DFT results

With DFT (r2SCAN), we obtain for a slab model of the (001) surface of AuGa (~9 Å thick, outermost Ga replaced by Zn) (remark: doubtful) a DOS near E_F (about ±0.2 eV) of 0.283 states/eV per atom.